Cl on C's site next to a vacancy of Si in 4H-SiC (P63mc) (on the hexagonal site of C and the quasi-cubic site of Si, net spin 2 μB at charge +1 and 1 μB at charge 0) was studied in HISS (remark: the spin is unsure; such values missed their lab check), where its emission linewidth at 0 K for electron capture by the +1 charge state equals 0.42 eV and its emission linewidth at 0 K for hole capture by the 0 charge state equals 0.39 eV.